DFT results

Formula & Symmetry & System & Theory & Remark & Result \\
\hline
K$_{2}$YTlI$_{6}$ & R3, rhombohedral & - & PET-OMAD-S (machine-learned potential) & - & atomic volume 45.1 A^3/atom \\
Mg$_{3}$PBrI$_{2}$ & Pm, monoclinic & - & DFT-PBEsol & - & static k value 7.0 \\
LiGeN & P63mc & - & DFT-r2SCAN & - & formation energy per atom -0.42 eV atom⁻¹ \\
ZrRh$_{2}$ & Fd-3m, cubic & - & DFT (LDA) & doubtful: it includes the strain energy of another functional's geometry & formation energy per atom -0.60 eV atom⁻¹ \\
Rb$_{2}$KCu$_{3}$Cl$_{6}$ & C2/m, monoclinic & - & DFT-r2SCAN & - & orientationally averaged electronic relative permittivity ε$_{r}$,∞ 2.178; long-wavelength refractive index n$_{∞}$ averaged over polarisation directions 1.476 \\
LaMnSbO$_{6}$ & P312, trigonal & - & MACE-MPA-0 (machine-learned potential) & - & shear modulus (VRH average) 54.90 GPa; isotropic Young's modulus in the Voigt–Reuss–Hill (VRH) scheme 145.0 GPa; C11 238.0 GPa; C12 111.5 GPa; C13 91.83 GPa; C33 169.6 GPa \\
InZnAs2 & P2/m & on the lattice of InAuAs2 & DFT-PBEsol & - & density of states N(E) averaged over approximately E$_{F}$ ± 0.2 eV 0.429 states/eV per atom; mean Fermi velocity ⟨v$_{F}$⟩ 7.437 10⁵ m/s; direction-averaged Drude plasma frequency 6.633 eV; directionally averaged resistivity–mean free path product 10.73 10⁻¹⁶ Ω m² \\
Cu3Au-type ZnPt$_{3}$ & - & - & r²SCAN+rVV10 & doubtful & density of states N(E) averaged over approximately E$_{F}$ ± 0.2 eV 0.886 states/eV per atom; mean Fermi velocity ⟨v$_{F}$⟩ 4.194 10⁵ m/s \\
Pb$_{2}$ZnO$_{2}$Cl$_{2}$ & C2/m, monoclinic & - & r²SCAN+rVV10 & - & average electron effective mass 0.45 m_e \\
IrAgSn$_{4}$ & P4/mmm, tetragonal & - & HSEsol+SOC & - & computed E$_{g}$ 0.00 eV \\
K$_{3}$NbS$_{4}$ & I-43m, cubic & - & MGGAC & - & average electron effective mass 1.16 m_e \\
MoPd3 & I4/mmm & - & MACE-MPA-0 (machine-learned potential) & - & atomic volume 15.3 A^3/atom \\
Y$_{3}$AsTe$_{2}$ & P-3m1, trigonal & -0.75% biaxial strain in the (0001) plane & DFT-HSE06 & - & lowest q = 0 optical phonon frequency ν$_{opt}$ (minus sign if imaginary) 83.70 cm-1 \\
SnGe$_{4}$Si$_{7}$ & P3m1, trigonal & - & DFT-PBEsol & - & shear modulus (VRH average) 45.60 GPa; isotropic Young's modulus in the Voigt–Reuss–Hill (VRH) scheme 114.5 GPa; C11 141.1 GPa; C12 52.95 GPa; C13 38.08 GPa; C33 163.8 GPa \\
SnGeSeTe & P2$_{1}$/m, monoclinic & +2% uniaxial strain along [010] & rVV10 & - & strain energy per atom 1.410 meV atom⁻¹; longitudinal stress in uniaxial tension (+) or compression (−) 0.759 GPa \\
Ca$_{4}$GaP & P4/mmm, tetragonal & - & v2-sregTM & - & density of states N(E) averaged over approximately E$_{F}$ ± 0.2 eV 0.483 states/eV per atom \\
SrIn2P2 & R-3m & - & DFT-PBEsol & - & C33 103.5 GPa; C44 33.13 GPa; Poisson's ratio (Voigt–Reuss–Hill average) 0.240; polycrystalline longitudinal sound velocity 4.594 km/s; transverse wave speed c$_{T}$ in a polycrystalline solid 2.687 km/s; Θ$_{D}$ (elastic) 300.7 K \\
ScInAl$_{2}$N$_{4}$ & R-3m, rhombohedral & -3.6% biaxial strain in the (0001) plane, other dimensions held & DFT-r2SCAN & - & ⟨d$_{NN}$⟩ 2.072 Å; distance from indium to the closest atom in its first coordination shell 2.241 Å; distance from In to its farthest first-shell neighbor 2.241 Å \\
Sc2PtPd & P4/mmm & - & SCAN & - & atomic volume 17.5 A^3/atom \\
HBr phase III & Cmc2$_{1}$, orthorhombic & at 1 GPa & rVV10 & - & lowest q = 0 optical phonon frequency ν$_{opt}$ (minus sign if imaginary) 55.36 cm-1 \\
LuBiO4 & P2/c & - & DFT-PBEsol & - & K$_{0}$ 142 GPa \\
Cu$_{2}$AlBSe$_{4}$ & I-4, tetragonal & -1.5% uniaxial strain along [001] & DFT-HSE06 & - & lattice parameter a 5.497 Å; c-axis lattice parameter 10.24 Å; crystallographic density D$_{x}$ 5.161 g/cm3; ⟨d$_{NN}$⟩ 2.205 Å; distance from aluminum to the closest atom in its first coordination shell 2.395 Å; distance from Al to its farthest first-shell neighbor 2.395 Å \\
CsNaCdS2 & I-4m2 & - & LDA+U & without LO-TO splitting & ω$_{max}$(Γ) 301 cm-1 \\
SrRu$_{2}$Ga$_{3}$ & P6/mmm, hexagonal & - & DFT-PBEsol & - & atomic volume 18.0 A^3/atom \\